When Pb on Ti's site in rhombohedral BaTiO3 in R3m is calculated with r2SCAN (remark: this charge state isn't settled), the distance from the Pb atom to its nearest neighbour, O (charge +1) is 2.12 Å and the displacement of the Pb atom from the lattice site (charge +1) is 0.11 Å.

We ran HSE06 on Pb_Zr in baddeleyite (zirconium oxide) and found that its distance from the Pb atom to its nearest neighbour, O (charge 0) is 2.11 Å, its displacement of the Pb atom from the lattice site (charge 0) is 0.04 Å, its distance from the Pb atom to its nearest neighbour, O (charge -2) is 2.26 Å and its displacement of the Pb atom from the lattice site (charge -2) is 0.11 Å.

When Pb on Mg's site in MgZnO2 in Pmc21 (an ordered alloy) is calculated with r2SCAN, the distance from the Pb atom to its nearest neighbour, O (charge +2) is 2.06 Å, the displacement of the Pb atom from the lattice site (charge +2) is 0.07 Å, the distance from the Pb atom to its nearest neighbour, O (charge 0) is 2.28 Å and the displacement of the Pb atom from the lattice site (charge 0) is 0.17 Å.